Computed values

AlN with 2% GaN, doped with 10^16 cm⁻³ Mg, grown at 1100 °C with anion share 1 / r2SCAN / 300 K Fermi level: 0.281 eV
magnesium-doped c-GaN with a doping level of 10^15.7 cm⁻³, grown in 10^−1 bar of hydrogen at 800 °C (anion share 1) and post-annealed at 800 °C / r2SCAN (remark: hydrogen from H2 or its compound with the anion, whichever gives it the lower chemical potential) / 300 K Fermi level: 0.256 eV / acceptor depth: 0.127 eV
sodium-doped ZnO with a dopant concentration of 10^15.3 cm⁻³, annealed at 900 °C after growth at 1000 °C, an anion share of 1 and a hydrogen partial pressure of 10^0 bar / r2SCAN (remark: hydrogen from H2 or its compound with the anion, whichever gives it the lower chemical potential) / 300 K Fermi level: 0.265 eV / acceptor depth: 0.234 eV / log₁₀ solid solubility (cm⁻³): 20.62 / supersaturation (μ − μ_sat): -1.89 eV
solid solution of 9 mol% GaN in AlN, Mg-doped at a level of 10^15.2 cm⁻³, grown under hydrogen (10^0 bar, 1125 °C, anion share 1) and thermally annealed at 1125 °C / r2SCAN (remark: hydrogen from H2 or its compound with the anion, whichever gives it the lower chemical potential) / 300 K Fermi level: 0.306 eV / acceptor depth: 0.300 eV
GeO2 (dopant: N, doping density: 10^18/cm³, growth: 1100 °C at anion share 0.3) / r2SCAN / 300 K Fermi level: 1.20 eV / log₁₀ of the charge carried by compensating defects in e per cm³: 14.67 / log₁₀ solid solubility (cm⁻³): 15.82 / supersaturation (μ − μ_sat): 0.612 eV
Ga2O3 doped to 10^18 cm⁻³ with magnesium and grown at 1000 °C in 10^0 bar of hydrogen with the anion chemical potential a fraction 1 of the way from the anion-poor to the anion-rich limit / r2SCAN (remark: hydrogen from H2 or its compound with the anion, whichever gives it the lower chemical potential) / 300 K Fermi level: 0.276 eV / acceptor depth: 0.385 eV
GaN (dopant: Zn, doping density: 10^15/cm³, growth: 980 °C at anion share 1) / r2SCAN / 300 K Fermi level: 0.303 eV
AlN (dopant: Mg, doping density: 10^15.5/cm³, growth: 1300 °C at anion share 1) / r2SCAN / 300 K Fermi level: 0.299 eV / log₁₀ solid solubility (cm⁻³): 19.10 / supersaturation (μ − μ_sat): -2.21 eV